| compound | case | method | remark | VBM at K relative to the vacuum level above [eV] | wavefunction weight on layer 1 from the bottom at the valence band edge E_v [%] | wavefunction weight on layer 2 from the bottom at the valence band edge E_v [%] | wavefunction weight on layer 3 from the bottom at the valence band edge E_v [%] | wavefunction weight on layer 4 from the bottom at the valence band edge E_v [%] | wavefunction weight on layer 5 from the bottom at the valence band edge E_v [%] |
|---|---|---|---|---|---|---|---|---|---|
| a 5-layer stack of BN in Ab Bc Ab Bc Ab stacking | sites lettered from the bottom, anions in capitals | r2SCAN+rVV10 | not checked against measurements | -6.091 | 48 | 0.00 | 4 | 0.00 | 48 |